DFT results

CsMnNpCl6 (Imma) by r2SCAN+U => EFG tensor eigenvalue Vzz for Cs 3.24 ×10²¹ V/m², electric field gradient asymmetry η at the cesium nucleus 0.95, size of the Cs NMR quadrupolar coupling CQ 0.268 MHz, highest-frequency Cs NQR line 0.052 MHz, EFG tensor eigenvalue Vzz for Mn -3.63 ×10²¹ V/m², electric field gradient asymmetry η at the manganese nucleus 0.01
BaYCuTeSe2 (Cmcm) by r2SCAN+rVV10 => EFG tensor eigenvalue Vzz for Cu 1.35 ×10²¹ V/m², electric field gradient asymmetry η at the copper nucleus 0.60, size of the Cu NMR quadrupolar coupling CQ 7.16 MHz, highest-frequency Cu NQR line 3.79 MHz, EFG tensor eigenvalue Vzz for Te -10.0 ×10²¹ V/m², electric field gradient asymmetry η at the tellurium nucleus 0.29
MgGa12Al6 (R-3) by r2SCAN meta-GGA => EFG tensor eigenvalue Vzz for Mg -0.01 ×10²¹ V/m², EFG tensor eigenvalue Vzz for Al 0.44 ×10²¹ V/m², electric field gradient asymmetry η at the aluminum nucleus 0.40, size of the Al NMR quadrupolar coupling CQ 1.56 MHz, highest-frequency Al NQR line 0.454 MHz
CsBa2PaS5 (Immm) by r2SCAN+rVV10 => EFG tensor eigenvalue Vzz for Cs 7.09 ×10²¹ V/m², electric field gradient asymmetry η at the cesium nucleus 0.26, size of the Cs NMR quadrupolar coupling CQ 0.588 MHz, highest-frequency Cs NQR line 0.125 MHz, EFG tensor eigenvalue Vzz for Ba -5.99 ×10²¹ V/m², electric field gradient asymmetry η at the barium nucleus 0.65